Q: What does r²SCAN give for hydrogen interstitial defect in a-Ga-Zn-O, Ga/Zn = 5/1 (independent structural model 1 with 174 atoms) (remark: a learned potential made the glass; not checked against measurements; the RPA puts such levels lower in energy)?
A: The transition level below conduction band (+1/-1, between each charge's most stable site, counting only the hydride at -1) is -0.65 eV and the transition level below conduction band (+1/-1, between each charge's most stable site) is -0.63 eV.

Task: estimate the optB88-vdW result for SiBr4 adsorbed on a bare TiSi2 (C54) (001) slab (coverage 0.64 per nm², reacted: split into SiBr2 (on Si and Ti) and 2 × Br (on Ti), 2 Br-Si bonds opened) (remark: not checked against measurements; the thin slab distorts; the surface is metastable, as it has a lower form; other products may be lower).
Answer: reactive adsorption energy from the gas (negative if exothermic) -4.38 eV

Q: What does PBEsol ΔSCF on r²SCAN geometries give for As substituting for Si in low quartz (silicon dioxide) (charge -1, atom: As with 4 O at 1.83 to 1.94 Å, part of the defect) (remark: such values missed their lab check)?
A: The core-level As 3d binding-energy shift (relative to As on Si's site at charge +1) is -4.59 eV.

Task: estimate the ωB97X-D3(BJ) result for gaseous HfFCl2 (name: dichlorofluorohafnium).
Answer: Hf-F distance 1.897 Å, Hf-Cl distance (center to ligand) 2.335 Å, Cl-Hf-Cl angle 123 degrees and Cl-Hf-F angle 119 degrees